Simulation summary

Q: What does GGA-PBE give for Zr substituting for Ti in TiTaC2 (R-3m) (1 in 7)?
A: The density of states within about 0.4 eV of the Fermi level is 0.290 states/eV per atom.

Task: estimate the PBE0@PBE result for a (11-20) slab of CuPt-type GaInP<sub>2</sub> (thickness t = 4.1 Å).
Answer: electron affinity 3.00 eV

Q: What does LAK give for Pt (Fm-3m) (remark: doubtful)?
A: The density of states within about 0.4 eV of the Fermi level is 1.513 states/eV per atom.

Task: estimate the GGA-PBEsol result for Pb<sub>3</sub>S<sub>2</sub>Se (C2/m).
Answer: formation energy -0.55 eV per atom

Q: What does GGA-PBEsol give for a neutral scandium vacancy defect in AlN<sub>2</sub>Sc (P4/mmm) (32-atom host supercell)?
A: The mean outward shift of the defect site's first shell of neighbours is 0.041 Å and the largest shift of a host atom is 0.079 Å.

Q: What does GGA-PBE give for gallium at the lead position in vacancy-ordered double perovskite cesium hexachloroplumbate(IV) (on 1 of 4 sublattice sites)?
A: The lattice constant a is 10.77 Å, the mean distance from the doped site to its 6 nearest neighbours is 2.388 Å and the change in volume per atom is -1.656 %.

Q: What does r²SCAN+SOC give for the (001) surface of Ti6GaAl5 (C2/m) (5.9 Å film) (remark: doubtful: it includes the strain energy of another functional's geometry)?
A: The surface energy is 1.86 J/m².

Q: What does GGA-PBE give for the (110) surface of V2HfSi (Fm-3m) (8.6 Å film) (remark: doubtful)?
A: The density of states within about 0.2 eV of the Fermi level is 1.129 states/eV per atom.